4H-SiC(11-20) with an overlayer of SiO2, C vacancy (charge +1; spin moment 1 μB; 2.2 Å into the 4H-SiC from the interface; nearest its centre are O at 0.3 Å, Si at 1.9 Å and Si at 1.9 Å) in a stack / PBEsol on HSE06 geometries (remark: atoms' shifts narrowly missed their lab check; one small model of the interface; atoms move off their sites) / change in C 1s binding energy on introducing the defect (initial-state model, 2-atom average for the lower-valued of 2 kinds of site 3.0 Å from the defect centre): 0.65 eV / defect-induced C 1s XPS binding energy shift in the initial-state approximation for the one atom of the higher-valued of 2 types located 3.0 Å from the center of the defect: 0.73 eV / initial-state contribution to the defect-induced Si 2p binding-energy shift of an atom 3.0 Å from the defect's center: 0.31 eV / initial-state contribution to the defect-induced Si 2p binding-energy shift of an atom 3.1 Å from the defect's center: 0.71 eV / change in C 1s binding energy on introducing the defect (initial-state model, 3-atom average for the lower-valued of 2 kinds of site 3.1 Å from the defect centre): 0.46 eV / defect-induced C 1s XPS binding energy shift in the initial-state approximation for the one atom of the higher-valued of 2 types located 3.1 Å from the center of the defect: 0.59 eV